DFT results

| crystal | case | theory | remark | result |
|---|---|---|---|---|
| gas-phase dissociative ionization e⁻ + ZnCl(OiPr) → ZnCl⁺ + OiPr + 2 e⁻ | - | r2SCAN-D4//ωB97X-D3(BJ) | not checked against measurements | thermodynamic threshold energy at 0 K 12.57 eV |
| 7 at.% F-doped silica glass (SiOF) modeled as Si<sub>36</sub>F<sub>8</sub>O<sub>68</sub> | one Kr atom, at the limiting aperture of a single model cell, centered 2.34 Å from the closest atom of the undeformed glass, with a nearest contact of 2.87 Å from diffusant Kr to network F | r2SCAN+rVV10 | the glass is a bond-switching model | hopping distance for the barrier crossing 5.4 Å; maximum net displacement of a glass atom in the jump over the barrier 0.8 Å; diffusion barrier of that individual hop from its less stable site, with coarser settings 0.32 eV; hopping barrier for that one jump from its deeper minimum, using coarser settings 0.34 eV |